Computed values

compound & space group & case & method & remark & ω$_{max}$(Γ) [cm^-1] \\
\hline
KLiO & P4/nmm & - & PBEsol & without LO-TO splitting & 551 \\
tetragonal Au$_{3}$AgBi$_{2}$ intermetallic & I4/mmm & - & SevenNet-0 (machine-learned potential) & without LO-TO splitting & 124 \\
orthorhombic Nb$_{3}$Ru$_{2}$Mo intermetallic & Amm2 & - & PET-OMat-S (machine-learned potential) & without LO-TO splitting & 244 \\
trigonal Ga$_{4}$P$_{2}$AsSb & P3m1 & - & r2SCAN & without LO-TO splitting & 363 \\
Sr3AsBi & Pmmn & - & r2SCAN & without LO-TO splitting & 164 \\
CsLiCdO2 & C2/m & - & MACE-MPA-0 (machine-learned potential) & without LO-TO splitting & 459 \\
BeS & P42/mnm & +4.5% biaxial strain in the (001) plane & r2SCAN & without LO-TO splitting & 594 \\
trigonal magnesium cadmium mercury telluride MgCdHg$_{4}$Te$_{6}$ & P3m1 & +1% biaxial strain parallel to (0001) & PET-OMat-S (machine-learned potential) & without LO-TO splitting & 243 \\
tetragonal La$_{2}$Zn$_{2}$PSbO$_{2}$ & P4mm & - & r2SCAN & without LO-TO splitting & 424 \\
tetragonal LaNiRuSn$_{2}$ intermetallic & I$\bar{4}$m2 & - & MACE-MPA-0 (machine-learned potential) & without LO-TO splitting & 226 \\
tetragonal IrPt$_{4}$ intermetallic & I4/m & uniaxial strain ε = -2% along [110] & MACE-MPA-0 (machine-learned potential) & without LO-TO splitting & 167 \\
trigonal GaAl$_{3}$N$_{3}$As & P3m1 & - & HSE06 & without LO-TO splitting & 730 \\
monoclinic ordered Sn$_{0.5}$Si$_{2.5}$As$_{4}$ & Pm & - & PET-MAD-S 1.6 (machine-learned potential) & without LO-TO splitting & 436 \\
rhombohedral calcium rhenium fluoride CaReF$_{6}$ & R$\bar{3}$ & - & PBEsol & doubtful: this method may have relaxed the cell to another structure than the given one; without LO-TO splitting & 658 \\
NiPdAu2In8 & I4/mmm & on the lattice of NiPdAu2Sn8 & MACE-MPA-0 (machine-learned potential) & without LO-TO splitting & 133 \\
tetragonal sodium barium strontium antimonide Na$_{2}$BaSrSb$_{2}$ & P$\bar{4}$m2 & - & PET-OMAD-S (machine-learned potential) & without LO-TO splitting & 150 \\
CaCsSCl & R3m & on the lattice of CaTlSCl & r²SCAN+rVV10 & without LO-TO splitting & 292 \\
CrB-type VB & Cmcm & -0.8% uniaxial strain along [010] & PBEsol & without LO-TO splitting & 799 \\
rhombohedral Cd$_{2}$Zn$_{2}$S$_{3}$Te & R3m & -2% biaxial strain parallel to (0001) & r2SCAN & without LO-TO splitting & 336 \\
cubic hafnium carbide Hf$_{2}$C & Fd$\bar{3}$m & - & r2SCAN & without LO-TO splitting & 678 \\
tetragonal barium scandium gold oxide Ba$_{2}$ScAuO$_{4}$ & P4/mmm & with the lattice vectors of Ba$_{2}$ScAgO$_{4}$ & LDA & without LO-TO splitting & 697 \\
tetragonal Y$_{3}$Hg$_{2}$Ga intermetallic & P4/mmm & - & PET-OMat-S (machine-learned potential) & without LO-TO splitting & 146 \\
SnSi3 & P-6m2 & - & r2SCAN & without LO-TO splitting & 467 \\
Zn4S2SeTe & I-42m & - & Stillinger-Weber (force field) & without LO-TO splitting & 430 \\
orthorhombic Cd$_{3}$Hg$_{2}$S$_{4}$Te & Imm2 & - & LDA & without LO-TO splitting & 278 \\
orthorhombic NbAsS & Immm & uniaxial strain ε = -1.5% along [001] & r2SCAN & without LO-TO splitting & 312 \\
Ta2V & P4/nmm & - & PET-OMat-S (machine-learned potential) & without LO-TO splitting & 204 \\
orthorhombic In$_{3}$AlAsP$_{3}$ & Pmm2 & - & PBEsol & without LO-TO splitting & 401 \\
orthorhombic Ti$_{2}$W$_{2}$CN$_{3}$ & Pmm2 & - & PET-OMAD-S (machine-learned potential) & without LO-TO splitting & 604 \\
orthorhombic rubidium potassium gold arsenide RbKAuAs & Ama2 & - & PET-OMAD-S (machine-learned potential) & without LO-TO splitting & 209 \\
cubic mercury oxide HgO$_{2}$ & Pa$\bar{3}$ & - & BEEF-vdW & without LO-TO splitting & 735 \\
rhombohedral LaAlPAs & R3m & - & PBEsol & without LO-TO splitting & 414 \\